We ran DFT (r2SCAN) on CaRuGa (P4/nmm) and found that its ⟨V_Bader⟩(Ca) is 16.0 Å³, its ⟨V_Bader⟩(Ru) is 23.3 Å³ and its ⟨V_Bader⟩(Ga) is 25.0 Å³.
We ran DFT (r2SCAN) on Pd4Ag3Bi2 (No. 164) and found that its ⟨V_Bader⟩(Pd) is 17.8 Å³, its ⟨V_Bader⟩(Ag) is 17.0 Å³ and its ⟨V_Bader⟩(Bi) is 20.5 Å³.
We ran DFT (r2SCAN) on TiVMn2 (No. 225) and found that its ⟨V_Bader⟩(Ti) is 9.9 Å³, its ⟨V_Bader⟩(V) is 11.5 Å³ and its ⟨V_Bader⟩(Mn) is 15.4 Å³.
When ZnSb2O3Cl2 (No. 62) is calculated with r2SCAN+rVV10, the ⟨V_Bader⟩(Zn) is 10.7 Å³, the ⟨V_Bader⟩(Sb) is 21.3 Å³, the ⟨V_Bader⟩(O) is 13.7 Å³ and the ⟨V_Bader⟩(Cl) is 28.6 Å³.
We ran r2SCAN+rVV10 on Rb6OCl4 (No. 167) and found that its ⟨V_Bader⟩(Rb) is 28.0 Å³, its ⟨V_Bader⟩(O) is 18.8 Å³ and its ⟨V_Bader⟩(Cl) is 38.6 Å³.
We ran DFT (r2SCAN) on hexagonal Ga2S3 and found that its ⟨V_Bader⟩(Ga) is 12.5 Å³ and its ⟨V_Bader⟩(S) is 28.3 Å³.
When Li2TlNp3Se6 (No. 12) is calculated with r2SCAN+rVV10, the ⟨V_Bader⟩(Li) is 4.7 Å³, the ⟨V_Bader⟩(Tl) is 27.9 Å³, the ⟨V_Bader⟩(Np) is 22.1 Å³ and the ⟨V_Bader⟩(Se) is 36.8 Å³.
We ran r2SCAN+rVV10 on Ba6PtP2 (No. 12) and found that its ⟨V_Bader⟩(Ba) is 49.9 Å³, its ⟨V_Bader⟩(Pt) is 46.4 Å³ and its ⟨V_Bader⟩(P) is 43.8 Å³.
When Ca2Ni3Ge (P63/mmc) is calculated with DFT (r2SCAN), the ⟨V_Bader⟩(Ca) is 12.7 Å³, the ⟨V_Bader⟩(Ni) is 16.8 Å³ and the ⟨V_Bader⟩(Ge) is 19.7 Å³.
When La3Mg4Ga4 (Immm) is calculated with DFT (r2SCAN), the ⟨V_Bader⟩(La) is 25.8 Å³, the ⟨V_Bader⟩(Mg) is 8.3 Å³ and the ⟨V_Bader⟩(Ga) is 38.9 Å³.
We ran r2SCAN+U on RbV(HPO3)2 (No. 36) and found that its ⟨V_Bader⟩(Rb) is 25.6 Å³, its ⟨V_Bader⟩(V) is 7.9 Å³, its ⟨V_Bader⟩(H) is 8.9 Å³, its ⟨V_Bader⟩(P) is 3.6 Å³ and its ⟨V_Bader⟩(O) is 15.7 Å³.
We ran DFT (r2SCAN) on LaMgCo (No. 63) and found that its ⟨V_Bader⟩(La) is 25.6 Å³, its ⟨V_Bader⟩(Mg) is 24.7 Å³ and its ⟨V_Bader⟩(Co) is 22.9 Å³.
We ran r2SCAN+U on Mn3Cr3Sn2O16 (Cm) and found that its ⟨V_Bader⟩(Mn) is 6.7 Å³, its ⟨V_Bader⟩(Cr) is 6.9 Å³, its ⟨V_Bader⟩(Sn) is 10.2 Å³ and its ⟨V_Bader⟩(O) is 12.9 Å³.
We ran DFT (r2SCAN) on YMo2SbO9 (No. 15) and found that its ⟨V_Bader⟩(Y) is 12.2 Å³, its ⟨V_Bader⟩(Mo) is 11.0 Å³, its ⟨V_Bader⟩(Sb) is 22.5 Å³ and its ⟨V_Bader⟩(O) is 16.1 Å³.
We ran DFT (r2SCAN) on NbW5 (No. 65) and found that its ⟨V_Bader⟩(Nb) is 13.3 Å³ and its ⟨V_Bader⟩(W) is 16.8 Å³.
We ran DFT (r2SCAN) on Y2Ge (No. 63) and found that its ⟨V_Bader⟩(Y) is 21.4 Å³ and its ⟨V_Bader⟩(Ge) is 36.9 Å³.
We ran DFT (r2SCAN) on EuMn2GeN (No. 63) and found that its ⟨V_Bader⟩(Eu) is 17.6 Å³, its ⟨V_Bader⟩(Mn) is 13.0 Å³, its ⟨V_Bader⟩(Ge) is 21.9 Å³ and its ⟨V_Bader⟩(N) is 14.1 Å³.
When BaZn3As3 (Pm-3n) is calculated with DFT (r2SCAN), the ⟨V_Bader⟩(Ba) is 30.2 Å³, the ⟨V_Bader⟩(Zn) is 16.0 Å³ and the ⟨V_Bader⟩(As) is 29.6 Å³.
When Fe2Ni3Rh (No. 65) is calculated with DFT (r2SCAN), the ⟨V_Bader⟩(Fe) is 10.5 Å³, the ⟨V_Bader⟩(Ni) is 11.4 Å³ and the ⟨V_Bader⟩(Rh) is 15.0 Å³.
When BaSi6 (No. 229) is calculated with DFT (r2SCAN), the ⟨V_Bader⟩(Ba) is 28.2 Å³ and the ⟨V_Bader⟩(Si) is 20.9 Å³.
When Mg2NiAuN (No. 123) is calculated with DFT (r2SCAN), the ⟨V_Bader⟩(Mg) is 5.3 Å³, the ⟨V_Bader⟩(Ni) is 13.6 Å³, the ⟨V_Bader⟩(Au) is 30.6 Å³ and the ⟨V_Bader⟩(N) is 13.8 Å³.
When Ce2TaMoN6 (No. 14) is calculated with DFT (r2SCAN), the ⟨V_Bader⟩(Ce) is 15.9 Å³, the ⟨V_Bader⟩(Ta) is 9.5 Å³, the ⟨V_Bader⟩(Mo) is 9.5 Å³ and the ⟨V_Bader⟩(N) is 12.1 Å³.
We ran DFT (r2SCAN) on Ti6RhSb2 (P-62m) and found that its ⟨V_Bader⟩(Ti) is 12.7 Å³, its ⟨V_Bader⟩(Rh) is 26.2 Å³ and its ⟨V_Bader⟩(Sb) is 29.2 Å³.
When LaEuIr2B2N2 (No. 99) is calculated with DFT (r2SCAN), the ⟨V_Bader⟩(La) is 18.8 Å³, the ⟨V_Bader⟩(Eu) is 17.0 Å³, the ⟨V_Bader⟩(Ir) is 17.7 Å³, the ⟨V_Bader⟩(B) is 4.9 Å³ and the ⟨V_Bader⟩(N) is 15.4 Å³.